DFT (r2SCAN) predicts that Zn₄P₆N₁₂Te (I4̄3m) has a largest component of the Pockels tensor of 0.89 pm/V, a maximum electro-optic figure of merit n³r of 8.28 pm/V, a highest n³r normalized by the relative permittivity in the field direction of 0.99 pm/V and a refr. index of 2.106.
r²SCAN and r²SCAN+rVV10 predicts that YAsS₃ (Ama2) has a largest component of the Pockels tensor of 9.90 pm/V, a maximum electro-optic figure of merit n³r of 142 pm/V and a highest n³r normalized by the relative permittivity in the field direction of 15.1 pm/V.
r²SCAN and r²SCAN+rVV10 gives Ge2OF4 (Cc) a largest component of the Pockels tensor of 6.69 pm/V, a maximum electro-optic figure of merit n³r of 23.8 pm/V and a highest n³r normalized by the relative permittivity in the field direction of 3.55 pm/V.
DFT (r2SCAN) predicts that MgZnS₂ (Pmc2₁) has a largest component of the Pockels tensor of 0.41 pm/V, a maximum electro-optic figure of merit n³r of 3.98 pm/V and a highest n³r normalized by the relative permittivity in the field direction of 0.52 pm/V.
r²SCAN and r²SCAN+rVV10 predicts that ScAlSe₃ (Ama2) has a largest component of the Pockels tensor of 2.62 pm/V, a maximum electro-optic figure of merit n³r of 44.1 pm/V and a highest n³r normalized by the relative permittivity in the field direction of 3.67 pm/V.
DFT (r2SCAN) predicts that Y2TeO6 (P212121) has a largest component of the Pockels tensor of 0.54 pm/V, a maximum electro-optic figure of merit n³r of 3.87 pm/V and a highest n³r normalized by the relative permittivity in the field direction of 0.32 pm/V.
DFT (r2SCAN) gives Ag2In2SiS6 (Cc) a largest component of the Pockels tensor of 2.80 pm/V, a maximum electro-optic figure of merit n³r of 40.3 pm/V and a highest n³r normalized by the relative permittivity in the field direction of 4.01 pm/V.
r²SCAN and r²SCAN+rVV10 gives CaAg₂SiSe₄ (I222) a largest component of the Pockels tensor of 2.15 pm/V, a maximum electro-optic figure of merit n³r of 39.1 pm/V and a highest n³r normalized by the relative permittivity in the field direction of 2.56 pm/V.
r²SCAN and r²SCAN+rVV10 predicts that As₂S₅ (Fdd2) has a largest component of the Pockels tensor of 6.48 pm/V, a maximum electro-optic figure of merit n³r of 65.8 pm/V and a highest n³r normalized by the relative permittivity in the field direction of 12.2 pm/V.
DFT (r2SCAN) predicts that BaSc2F8 (C2) has a largest component of the Pockels tensor of 2.89 pm/V, a maximum electro-optic figure of merit n³r of 10.2 pm/V and a highest n³r normalized by the relative permittivity in the field direction of 0.92 pm/V.
r²SCAN and r²SCAN+rVV10 predicts that HgBeTe₂ (Pmc2₁) has a largest component of the Pockels tensor of 7.44 pm/V, a maximum electro-optic figure of merit n³r of 215 pm/V and a highest n³r normalized by the relative permittivity in the field direction of 15.5 pm/V.
r²SCAN and r²SCAN+rVV10 gives Cu₂MgSiTe₃S (Cm) a largest component of the Pockels tensor of 5.16 pm/V, a maximum electro-optic figure of merit n³r of 133 pm/V and a highest n³r normalized by the relative permittivity in the field direction of 12.4 pm/V.
r²SCAN and r²SCAN+rVV10 gives NaBaBi (P-62m) a largest component of the Pockels tensor of 3.41 pm/V, a maximum electro-optic figure of merit n³r of 98.8 pm/V and a highest n³r normalized by the relative permittivity in the field direction of 5.90 pm/V.
DFT (r2SCAN) gives melilite-type Ba₂ZnGe₂O₇ a largest component of the Pockels tensor of 0.78 pm/V, a maximum electro-optic figure of merit n³r of 4.36 pm/V and a highest n³r normalized by the relative permittivity in the field direction of 0.46 pm/V.
r²SCAN and r²SCAN+rVV10 gives Ba₃SnS₄ (Pmm2) a largest component of the Pockels tensor of 30.6 pm/V, a maximum electro-optic figure of merit n³r of 480 pm/V and a highest n³r normalized by the relative permittivity in the field direction of 23.2 pm/V.
DFT (r2SCAN) predicts that Mg4HgS5 (R3m) has a largest component of the Pockels tensor of 5.72 pm/V, a maximum electro-optic figure of merit n³r of 55.3 pm/V and a highest n³r normalized by the relative permittivity in the field direction of 6.45 pm/V.
r²SCAN and r²SCAN+rVV10 predicts that AlPSe4 (P-42c) has a largest component of the Pockels tensor of 5.72 pm/V, a maximum electro-optic figure of merit n³r of 72.1 pm/V and a highest n³r normalized by the relative permittivity in the field direction of 10.4 pm/V.
r²SCAN and r²SCAN+rVV10 gives Ag₂SiSe₃ (Cc) a largest component of the Pockels tensor of 5.62 pm/V, a maximum electro-optic figure of merit n³r of 98.0 pm/V and a highest n³r normalized by the relative permittivity in the field direction of 10.7 pm/V.
DFT (r2SCAN) predicts that Ga₂Se₂S (Cc) has a largest component of the Pockels tensor of 3.92 pm/V, a maximum electro-optic figure of merit n³r of 59.6 pm/V and a highest n³r normalized by the relative permittivity in the field direction of 5.21 pm/V.
DFT (r2SCAN) gives CaHfSi2O7 (C2) a largest component of the Pockels tensor of 2.87 pm/V, a maximum electro-optic figure of merit n³r of 15.4 pm/V and a highest n³r normalized by the relative permittivity in the field direction of 1.09 pm/V.
DFT (r2SCAN) gives Ba₄Ti₁₁O₂₆ (P1) a largest component of the Pockels tensor of 11.3 pm/V, a maximum electro-optic figure of merit n³r of 117 pm/V and a highest n³r normalized by the relative permittivity in the field direction of 2.34 pm/V.
DFT (r2SCAN) gives MgHgS2 (P3m1) a largest component of the Pockels tensor of 7.66 pm/V, a maximum electro-optic figure of merit n³r of 108 pm/V and a highest n³r normalized by the relative permittivity in the field direction of 9.15 pm/V.
r²SCAN and r²SCAN+rVV10 predicts that Cd₄Se₃S (Pmn2₁) has a largest component of the Pockels tensor of 3.72 pm/V, a maximum electro-optic figure of merit n³r of 57.1 pm/V and a highest n³r normalized by the relative permittivity in the field direction of 5.83 pm/V.
r²SCAN and r²SCAN+rVV10 gives Ba₆AsP₃ (R3) a largest component of the Pockels tensor of 0.99 pm/V, a maximum electro-optic figure of merit n³r of 16.4 pm/V and a highest n³r normalized by the relative permittivity in the field direction of 1.10 pm/V.